Calculated properties

Q: What does PBEsol give for a Co(Rh) center in SrRhNiGa2 in I-4m2, No. 119 (sublattice concentration 1/5)?
A: The density of electronic states g(E) within roughly 0.4 eV on either side of the Fermi level is 0.483 states/eV per atom.